Calculated properties

crystal & symmetry & functional & me* [m₀] \\
\hline
triclinic Al4Te4BrClI2 & P1 & vdW-DF2 & 0.40 \\